Computed values

crystal & symmetry & system & method & remark & result & measured \\
\hline
Zr$_{4}$Si$_{4}$As$_{2}$SeS & No. 99 & - & r²SCAN & - & formation energy -1.05 eV per atom & - \\
CoTcSi$_{14}$N$_{32}$ & No. 2 & - & r²SCAN & the magnetic order is undecided & largest atomic moment 1.64 μB; magnetisation 0.06 T & - \\
Mg$_{3}$Al$_{2}$N$_{4}$ & No. 15 & - & HSE06 & - & calculated least direct gap 4.13 eV; density 3.14 g/cm³; energy above competing phases 96 meV/atom & Mg3Al2N4 (hexagonal): density = 3.05 g/cm³ \\
SiAs$_{2}$O$_{5}$ & No. 57 & - & r²SCAN+rVV10 & - & hole self-trapping energy 0.22 eV; depth of the self-trapped hole's level 1.22 eV & - \\
Ba3SrTi4O12 & I4mm & (310) surface & r²SCAN & a learned potential puts a cut that couldn't be used 0.13 J/m² lower & semilocal electron affinity 3.45 eV; semilocal ionisation energy 5.70 eV & - \\
CuPd$_{7}$S$_{8}$ & No. 10 & - & r²SCAN & −0.03 eV and −0.36 eV on other faces & adsorption energy of S by r2SCAN -0.44 eV & - \\
AsSe$_{2}$ & No. 14 & interstitial H atom (H$_{i}$) & r²SCAN+rVV10, against HSE06's band edges & - & defect's donor level, below the conduction-band bottom 1.09 eV; defect's acceptor level, above the valence-band top 0.66 eV; defect's deepest level, from the nearer band edge 0.66 eV; formation energy of interstitial H⁺ at the valence-band top 0.77 eV & - \\
CsLuHf$_{2}$O$_{6}$ & No. 148 & - & r²SCAN & - & net magnetic moment 0.00 μB per atom & - \\
LaCuGeO & No. 129 & (102) slab & PET-MAD & - & adsorption energy of whole NH3 by a learned potential, which relaxed the structures -0.77 eV & - \\
Zn$_{23}$Cr$_{7}$HfGeN$_{32}$ & No. 8 & (100) slab, NM calculation & r²SCAN & may be polar & surface energy 1.40 J/m² & - \\
Na$_{4}$Si$_{3}$B$_{3}$O$_{12}$Br & No. 218 & - & r²SCAN+rVV10 & - & bulk modulus 100 GPa & - \\
CsNb$_{4}$O$_{10}$ & No. 8 & - & r²SCAN & - & bulk modulus 34 GPa & - \\